At the r²SCAN+rVV10//rev-vdW-DF2 level, the reaction CH3CH2I* → CH3CHI* + H* on Ru(0001) precovered with 1.3 hfac per nm² (1.59 nm² cell, hfac: hexafluoroacetylacetonate) (remark: the same calculation in rev-vdW-DF2 missed its lab check on clean surfaces' barriers; only an estimate, as no saddle converged; the clean surface's cell may differ in width; the clean surface's value is doubtful; further bonds break past the saddle) shows an energy of the transition state less that on the clean surface, both relative to the gas of 0.26 eV.